DFT results

| compound | symmetry | system | functional | electron affinity (EA) [eV] |
|---|---|---|---|---|
| GeAsSe | Pnna | sheet, 3 layers | PBE+D3(BJ) | 4.0 |